monoclinic AsSBr (space group P21/m), isolated sheet, 1 layer by r2SCAN+D3(BJ)-ATM => ionization potential 6.47 eV
Ga2Al5P5As2 (space group Cm), neutral Al vacancy (site 5 of 5), 28-atom cell by HSE06 (remark: doubtful) => net spin moment of the cell 0.250 μB, largest spin moment on one atom 0.230 μB
tetragonal ZnTiLa2As2O2 (space group P-4m2) by r²SCAN => lattice constant a 4.083 Å, lattice constant c 9.239 Å, density 6.175 g/cm³, mean distance to the nearest neighbour 2.469 Å, mean distance from As to its 4 nearest neighbours 2.561 Å
BeZn3S4 (space group I-42m), (100) surface, 13.1 Å film by r2SCAN+rVV10 => electron affinity 4.97 eV
tetragonal Al4CuCoRu2 (110) (space group P4mm), 4.2 Å film by HSE06 (remark: doubtful) => work function 4.65 eV
Na3NbSe4 (space group I-43m), neutral Se vacancy, 32-atom cell by r²SCAN (remark: doubtful: the run may have ended in a false, metastable or unconverged electronic or spin state) => net spin moment of the cell 2 μB, largest spin moment on one atom 1.063 μB
triclinic La6Ge2Te3S (space group P-1) by r²SCAN => density of states within about 0.4 eV of the Fermi level 0.375 states/eV per atom
trigonal AgRuF6 (space group P-31c), O dopant on a F site, 8.33% O by PBEsol+DMFT => largest lasting moment of a d shell in the paramagnet 2.708 μB, largest instantaneous moment of a d shell 2.905 μB
tetragonal Bi2InTi5 (space group I4/mcm) by r²SCAN => density of states within about 0.4 eV of the Fermi level 0.915 states/eV per atom
trigonal ZrP2O6F2 (space group P-3m1) by rev-vdW-DF2 => volume 13.8 Å³/atom
rhombohedral Zn6Hg2S5Se3 (space group R3m), As dopant on a Se site (site 1 of 3), 1 in 9 by vdW-DF-C09 (remark: doubtful) => net spin moment of the cell 0.230 μB, largest spin moment on one atom 0.078 μB
tetragonal CuAg2Au5 (100) (space group I4/mmm), 8.0 Å film by HSE06 (remark: doubtful) => work function 4.52 eV